A Ga atom (bonded to 5 O; 3.62 Å from the defect) at an O vacancy holding two H (charge 0; as two H on metals; the missing O was bonded to 3 Ga; nearest metals Ga at 2.0 Å, Ga at 2.1 Å, Ga at 2.5 Å, Ga at 3.4 Å and In at 3.5 Å) in non-crystalline In-Ga oxide of metal composition In:Ga = 1:5 was studied in HSE06 on r²SCAN geometries (remark: such values missed their lab check; a learned potential made the glass), where its ⁷¹Ga C_Q equals 14.0 MHz. Within LAK on r²SCAN geometries, a Ga atom (bonded to 5 O and 1 H; to 5 O without the defect; 1.73 Å from the defect) at interstitial H (charge -1; as H on metal; nearest metals Ga at 1.5 Å, Ga at 1.7 Å, Ga at 2.9 Å, In at 3.0 Å and In at 3.3 Å) in amorphous In-Ga oxide (In:Ga = 1:1) (remark: such values missed their lab check; a learned potential made the glass; usually not the lowest form at this charge) is found to have a ⁷¹Ga C_Q of -9.8 MHz. Within LAK on r²SCAN geometries, a Ga atom (bonded to 4 O; to 5 O without the defect; 2.42 Å from the defect) at an O vacancy (charge +2; the missing O was bonded to 3 Ga; nearest metals Ga at 1.8 Å, Ga at 2.4 Å, Ga at 2.6 Å, Ga at 2.9 Å and Ga at 3.3 Å) in non-crystalline Ga-Zn oxide of metal composition Ga:Zn = 5:1 (remark: such values missed their lab check; a learned potential made the glass; includes a lasting rearrangement of the glass) is found to have a ⁷¹Ga C_Q of -23.1 MHz. Within HSE06 on r²SCAN geometries, a Ga atom (bonded to 4 O; 3.98 Å from the defect) at an O vacancy holding one H (charge +1; as H on metal; the missing O was bonded to 4 In; nearest metals In at 2.0 Å, In at 2.2 Å, In at 2.4 Å, In at 2.6 Å and In at 3.3 Å) in amorphous In-Ga oxide (In:Ga = 3:1) (remark: such values missed their lab check; a learned potential made the glass; the sign means little, as η is near 1) is found to have a ⁷¹Ga C_Q of -12.2 MHz.